First-principles data

When 2H-barium manganite (space group #194) is calculated with HSE06, the computed smallest direct gap is 3.88 eV. We ran r2SCAN on Ba2Ag6ZnSn (space group #166) and found that its bulk resistivity times mean free path along the axis where the product is largest is 29.4 ×10⁻¹⁶ Ω m². We ran r2SCAN on ZrTiZnIn (space group #99) and found that its compression modulus is 103 GPa. We ran r2SCAN on NiPd2Pt2 (space group R-3m) and found that its size of the Pd NMR quadrupolar coupling CQ is 38.9 MHz and its position of the highest-frequency peak in the palladium NQR spectrum is 11.7 MHz. When DyPtSn (space group #189) is calculated with r2SCAN, the unscreened Drude plasma frequency ħω_p is 2.95 eV, the lowest principal unscreened plasma frequency is 2.30 eV, the first (lowest) plasmon energy is 14.76 eV, the total solar absorptance of an opaque surface is 49 %, the fraction of daylight transmitted by a 10-nm-thick film is 24 % and the width of the energy range where the principal components of Re ε differ in sign is 0.01 eV. When NiPt5As (space group P4/mmm) is calculated with r2SCAN, the density of states at the Fermi energy including spin-orbit interaction is 0.67 per eV per atom. When YbU(BO3)2 (space group #148) is calculated with r²SCAN+U, the Yb 5d projected DOS at the Fermi level (states/eV per Yb atom) is 0.015, the Yb 4f projected DOS at the Fermi level (states/eV per Yb atom) is 4.53, the U 6d projected DOS at the Fermi level (states/eV per U atom) is 0.013, the U 5f projected DOS at the Fermi level (states/eV per U atom) is 4.40, the B 2p projected DOS at the Fermi level (states/eV per B atom) is 0.011 and the O 2p projected DOS at the Fermi level (states/eV per O atom) is 0.036. We ran r²SCAN+U on LiFeF5 (space group #15) and found that its net spin moment is 0.00 μ_B/atom. We ran r2SCAN on tungsten tetraboride (WB4) (space group #194) and found that its L* (CIELAB colour) is 77, its a* is 0.00, its b* is 6 and its chroma C* is 7. We ran r2SCAN on La4NS3 (space group I4/mmm) and found that its unscreened Drude plasma frequency ħω_p is 4.82 eV, its lowest principal unscreened plasma frequency is 4.34 eV, its first (lowest) plasmon energy is 2.00 eV, its extent of the optically clear region above the plasmon energy is 0.01 eV, its Q_LSP (−ε′/ε″) at 633 nm is 0.35 and its total solar absorptance of an opaque surface is 45 %. We ran r2SCAN on Mg5Ta3N8 (space group #166) and found that its width of the energy range where the principal components of Re ε differ in sign is 0.11 eV and its mean imaginary dielectric constant ε₂ due to interband transitions at wavelengths of 800 to 2500 nm is 0.78. We ran r2SCAN on LaPtIn4 (space group #63) and found that its volume per atom is 24.1 Å³/atom. We ran r2SCAN on Ba4YPt3O12 (space group C2/m) and found that its bulk resistivity times mean free path along the axis where the product is largest is 161 ×10⁻¹⁶ Ω m² and its current spin polarization is -85 %. We ran r2SCAN on SmTl (space group #123) (remark: 4f moments left out) and found that its relative change in magnetic moment per unit volumetric strain, (dM/M)/(dV/V) is -0.56 and its K is 57.9 GPa. When Ti2Al6Si (space group #12) is calculated with r2SCAN, the nearest-neighbour Ti–Si distance is 2.55 Å and the shortest Al–Al bond length is 2.61 Å. We ran r2SCAN on CsUPuO6 (space group Imma) and found that its net spin moment is 0.33 μ_B/atom.